DFT results

Calculations on Ga4TiO8 (gallium titanium oxide) [C2/m] with DFT (r2SCAN) yield a static εr of 37.1.

With hybrid DFT (HSE06), we obtain for Ag2VO2(PO4) [C2/m] a static εr of 18.9.

With HSEsol, we obtain for MgHfN2 [I41/amd] a static εr of 38.0.

Calculations on BaBeSiO4 [Cm] with DFT (r2SCAN) yield a static εr of 9.1.

With r2SCAN+U, with HSE06's ε∞, we obtain for Mn2GeO4 [Pnma] a static εr of 10.0.

Calculations on InAlO3 (indium aluminum oxide) [C2/m] with hybrid DFT (HSE06) yield a static εr of 8.6.

With DFT (r2SCAN), we obtain for La2Zn2O5 (lanthanum zinc oxide) [Pnma] a static εr of 24.4.

Calculations on orthorhombic La2TiO5 with hybrid DFT (HSE06) yield a static εr of 26.1.

With DFT (r2SCAN), we obtain for okayamalite (Ca2SiB2O7) a static εr of 8.8.

Calculations on SrGeTeO6 [P312] with hybrid DFT (HSE06) yield a static εr of 9.0.

Calculations on baddeleyite-type HfO2 with DFT (r2SCAN) yield a static εr of 17.7. In experiments on it, the static permittivity is 17 (monoclinic).

With hybrid DFT (HSE06), we obtain for CeGeO4 [I41/amd] a static εr of 21.7.